baddeleyite (ZrO$_{2}$), La-on-Zr substitution next to a Ta-on-Zr substitution, charge +1, spin 1/2, about C1 symmetry, nucleus: Zr with 7 O at 2.03 to 2.27 Å, 2.27 Å from the atom with the most spin by DD-PBE0 on HSE06 geometries (remark: hardly checked against measurements for such a metal; a lower, rearranged state exists; the isotropic part is numerically unsure by about 3 MHz; the isotropic part lacks core polarization) -> ⁹¹Zr isotropic hyperfine coupling constant 4.80 MHz